r2SCAN gives a stack with a mixed oxide of barium (50%) and ytterbium (50%) between amorphous SiO2 and amorphous HfO2 (remark: a learned potential made the glass) a ΔVT of -0.922 V, an extra thickness of 2.78 angstrom and an energy relative to the crystalline oxide, normalised per cation of -0.804 eV.
r2SCAN predicts that a stack with a mixed oxide of strontium (75%) and gadolinium (25%) between amorphous SiO2 and amorphous HfO2 (remark: a learned potential made the glass) has a ΔVT of -1.02 V, an extra thickness of 2.57 angstrom and an energy relative to the crystalline oxide, normalised per cation of -0.886 eV.
r2SCAN gives a stack with a mixed oxide of aluminum (75%) and beryllium (25%) between amorphous SiO2 and amorphous HfO2 (remark: a learned potential made the glass) a ΔVT of 0.067 V, an extra thickness of 1.76 angstrom and an energy relative to the crystalline oxide, normalised per cation of 0.456 eV.
r2SCAN gives the amorphous SiO2/HfO2 interface modified by a layer of barium oxide (remark: a learned potential made the glass) a ΔVT of -1.33 V, an extra thickness of 3.11 angstrom and an energy relative to the crystalline oxide, normalised per cation of -1.42 eV.
r2SCAN predicts that a stack with a mixed oxide of boron (50%) and barium (50%) between amorphous SiO2 and amorphous HfO2 (remark: a learned potential made the glass) has a ΔVT of -0.897 V, an extra thickness of 2.57 angstrom and an energy relative to the crystalline oxide, normalised per cation of -1.05 eV.
r2SCAN predicts that a stack with a mixed oxide of actinium (75%) and cesium (25%) between amorphous SiO2 and amorphous HfO2 (remark: a learned potential made the glass) has a ΔVT of -0.971 V, an extra thickness of 3.51 angstrom and an energy relative to the crystalline oxide, normalised per cation of -0.854 eV.
r2SCAN gives amorphous SiO2/HfO2 with an oxide layer of 75% Ga and 25% Lu (remark: a learned potential made the glass) a ΔVT of 0.020 V, an extra thickness of 2.20 angstrom and an energy relative to the crystalline oxide, normalised per cation of 0.269 eV.
r2SCAN predicts that a stack with a mixed oxide of tantalum (75%) and tungsten (25%) between amorphous SiO2 and amorphous HfO2 (remark: a learned potential made the glass) has a ΔVT of -0.271 V, an extra thickness of 3.59 angstrom and an energy relative to the crystalline oxide, normalised per cation of 0.183 eV.
r2SCAN predicts that a stack with a mixed oxide of aluminum (50%) and protactinium (50%) between amorphous SiO2 and amorphous HfO2 (remark: a learned potential made the glass) has a ΔVT of 0.025 V, an extra thickness of 2.63 angstrom and an energy relative to the crystalline oxide, normalised per cation of 0.327 eV.